MACE-MPA-0 (machine-learned potential) run on ScCrH2 (space group Pmmm) finished: lowest optical phonon at the zone centre (negative if imaginary) = 139.8 cm⁻¹
PBEsol run on CaSnHf2O6 (space group P4/mmm, no. 123) finished: lowest optical phonon at the zone centre (negative if imaginary) = -166.4 cm⁻¹, mean electronic relative permittivity = 5.804, long-wavelength refractive index (mean over directions) = 2.409, birefringence (extraordinary less ordinary index) = -0.077
PBE run on tetragonal PbTiO3 (space group P4mm), +1.6% uniaxial strain along [110] (remark: doubtful: it relaxed to a cell whose proportions differ from the given one's by over 8%) finished: lowest optical phonon at the zone centre (negative if imaginary) = 96.17 cm⁻¹
PET-OMat-S (machine-learned potential) run on Zr4AlN3 (space group P63/mmc) finished: lowest optical phonon at the zone centre (negative if imaginary) = 46.65 cm⁻¹
PBEsol run on ReO3-type WO3, under biaxial strain of +0.5% in the (001) plane (remark: doubtful) finished: lowest optical phonon at the zone centre (negative if imaginary) = -314.5 cm⁻¹
PBE+D3(BJ) run on InGaSeTe (space group R3m, no. 160), under biaxial strain of +1% in the (0001) plane finished: lowest optical phonon at the zone centre (negative if imaginary) = 43.22 cm⁻¹
r2SCAN+rVV10 run on anti-Ruddlesden–Popper Ca4As2O (space group I4/mmm, no. 139) finished: lowest optical phonon at the zone centre (negative if imaginary) = 108.7 cm⁻¹
PBE run on TiMo (space group Cmmm, no. 65), ε_[010] = -0.5%, uniaxial finished: lowest optical phonon at the zone centre (negative if imaginary) = 166.2 cm⁻¹
PET-OMAD-S (machine-learned potential) run on NbCoPb (space group F-43m, no. 216), under biaxial strain of +1.5% in the (110) plane finished: lowest optical phonon at the zone centre (negative if imaginary) = 168.7 cm⁻¹
PET-OMat-S (machine-learned potential) run on Cs5Cl3Br2 (space group Immm, no. 71) finished: lowest optical phonon at the zone centre (negative if imaginary) = 27.32 cm⁻¹
SevenNet-l3i5 (machine-learned potential) run on Na2MnN2 (space group P-3m1, no. 164) finished: lowest optical phonon at the zone centre (negative if imaginary) = 124.1 cm⁻¹
rev-vdW-DF2 run on Pt3TeSe5 (space group P31m) finished: lowest optical phonon at the zone centre (negative if imaginary) = 86.02 cm⁻¹
PBE run on TaWS4, 2D sheet finished: lowest optical phonon at the zone centre (negative if imaginary) = 115.3 cm⁻¹
MACE-MPA-0 (machine-learned potential) run on LaSnAlTiO6 (space group F-43m, no. 216) finished: lowest optical phonon at the zone centre (negative if imaginary) = -129.8 cm⁻¹
PET-OMAD-S+D3(BJ) (machine-learned potential) run on In4TeSeS2 (space group P3m1) finished: lowest optical phonon at the zone centre (negative if imaginary) = 21.58 cm⁻¹
PBE run on HfTiO4 (space group I-4m2, no. 119), under biaxial strain of +1.5% in the (001) plane finished: lowest optical phonon at the zone centre (negative if imaginary) = -195.5 cm⁻¹, mean electronic relative permittivity = 5.428, long-wavelength refractive index (mean over directions) = 2.330, birefringence (extraordinary less ordinary index) = -0.139 [measured: HfTiO4 (orthorhombic, Pbcn): refractive index 2.2 (film, at 550 nm, annealed, XPS Hf:Ti 0.38:0.62)]
PET-MAD-S 1.6+D3(BJ) (machine-learned potential) run on GeMoP2F4 (space group Amm2, no. 38) finished: lowest optical phonon at the zone centre (negative if imaginary) = -88.12 cm⁻¹
PBE run on TaCu (space group P4/mmm, no. 123) finished: lowest optical phonon at the zone centre (negative if imaginary) = 155.7 cm⁻¹
WC run on wurtzite AlAs finished: lowest optical phonon at the zone centre (negative if imaginary) = 67.75 cm⁻¹
MACE-MPA-0 (machine-learned potential) run on InScO3 (space group C2/m, no. 12) finished: lowest optical phonon at the zone centre (negative if imaginary) = 46.29 cm⁻¹
PBE run on GeSi7 (space group P-4m2, no. 115), under biaxial strain of -3% in the (001) plane, other dimensions fixed finished: lowest optical phonon at the zone centre (negative if imaginary) = 95.17 cm⁻¹
MACE-MPA-0 (machine-learned potential) run on In2GaYTe6 (space group P-6m2, no. 187) finished: lowest optical phonon at the zone centre (negative if imaginary) = -43.80 cm⁻¹
PBE run on GePbCSn (space group P3m1) finished: lowest optical phonon at the zone centre (negative if imaginary) = 34.20 cm⁻¹
r²SCAN run on PtNiSi2 (space group Pmc21, no. 26) finished: lowest optical phonon at the zone centre (negative if imaginary) = 74.69 cm⁻¹